Simulation summary

PBE+D3(BJ) gives SnSi2C3 (space group I-4m2) (+2.4% biaxial strain in the (001) plane) a calculated smallest direct gap of 1.702 eV.